Se1 Sn2 Te2 (Cmc2_1, no. 36), -1.5% uniaxial strain along [100] | DFT (PBEsol) | first-shell Se bond distance (max.): 3.011 Å | strain averaged over the two transverse directions: 0.583 %
Mn1 Se5 Ta1 (P2_1/m, no. 11), +1.5% uniaxial strain along [010] | rVV10 (remark: not the ground state) | first-shell Se bond distance (max.): 2.807 Å | strain averaged over the two transverse directions: -0.351 %
Cs1 Se3 (P-1, no. 2) | DFT (r2SCAN) | first-shell Se bond distance (max.): 2.388 Å
Cu6V2S4TeSe3 (Cm), +1% biaxial strain in the (001) plane | DFT (r2SCAN) | first-shell Se bond distance (max.): 2.443 Å | strain component in the direction normal to (001): -0.778 %
Y4SeTe5 (C2/m), -2.4% biaxial strain in the (010) plane | DFT (r2SCAN) | first-shell Se bond distance (max.): 3.047 Å | strain component in the direction normal to (010): 1.309 %
Se4 Ti1 Zr3 (Fdd2, no. 43), -1.6% biaxial strain in the (100) plane | DFT (r2SCAN) | first-shell Se bond distance (max.): 2.767 Å | strain component in the direction normal to (100): 1.833 %
C14H8Se2 (Pbca) | HSE06+D3 | first-shell Se bond distance (max.): 1.874 Å
In4S2Se3Te (Pm), at 4.5 GPa | r²SCAN+D3(BJ) | first-shell Se bond distance (max.): 2.653 Å | volume change: -10.68 %
C4H8N2O2Se (P-1, no. 2), +1.5% uniaxial strain along [010] | HSE06+D3 | first-shell Se bond distance (max.): 1.931 Å | strain averaged over the two transverse directions: -0.314 %
Re1 Se4 V1 (Cm, no. 8), at 4 GPa | r²SCAN+D3(BJ) | first-shell Se bond distance (max.): 2.565 Å | volume change: -7.333 %
BiSe2 (C2/m), -0.75% biaxial strain in the (001) plane | r²SCAN+D3(BJ) | first-shell Se bond distance (max.): 2.946 Å | strain component in the direction normal to (001): 0.642 %
Ca1 Ga2 Se2 Te2 (Cccm, no. 66), +2.4% biaxial strain in the (001) plane | hybrid DFT (HSE06) | first-shell Se bond distance (max.): 2.459 Å | strain component in the direction normal to (001): -1.227 %
Ga1 In1 Se3 Te1 Zn1 (P1, no. 1) | hybrid DFT (HSE06) | first-shell Se bond distance (max.): 2.615 Å
Ga2 Se2 Te1 (P1, no. 1), +1.2% biaxial strain in the (001) plane | DFT (r2SCAN) | first-shell Se bond distance (max.): 2.494 Å | strain component in the direction normal to (001): -0.340 %
Ge1 S4 Sc5 Se1 (C2/m, no. 12), +2.4% biaxial strain in the (010) plane | DFT (r2SCAN) | first-shell Se bond distance (max.): 2.746 Å | strain component in the direction normal to (010): -0.730 %
Ca1 Mg5 Se6 (C2/m, no. 12), -0.8% biaxial strain in the (100) plane | hybrid DFT (HSE06) | first-shell Se bond distance (max.): 2.871 Å | strain component in the direction normal to (100): 0.483 %
S3 Se1 Zr2 (Fmm2, no. 42) | rVV10 | first-shell Se bond distance (max.): 2.398 Å
Nb2 Pd1 Se6 (C2/m, no. 12), -0.5% biaxial strain in the (100) plane | r²SCAN+D3(BJ) | first-shell Se bond distance (max.): 2.736 Å | strain component in the direction normal to (100): 0.286 %
O2 Sb2 Se1 (Immm, no. 71), at 2 GPa | DFT (r2SCAN) | first-shell Se bond distance (max.): 2.848 Å | volume change: -2.260 %
Ni1 Sb1 Se4 (C2/m, no. 12), at 2 GPa | r²SCAN+rVV10 | first-shell Se bond distance (max.): 2.429 Å | volume change: -4.455 %
S1 Se3 V2 (Pmn2_1, no. 31) | r²SCAN+rVV10 | first-shell Se bond distance (max.): 2.580 Å
MgAg2TeSe4 (Imma), -0.5% biaxial strain in the (010) plane | DFT (r2SCAN) | first-shell Se bond distance (max.): 2.890 Å | strain component in the direction normal to (010): 0.544 %
CdZn4S2Se3 (Imm2) | hybrid DFT (HSE06) | first-shell Se bond distance (max.): 2.624 Å
Hf1 O2 Se2 Zr1 (Pmm2, no. 25) | DFT (PBEsol) | first-shell Se bond distance (max.): 2.770 Å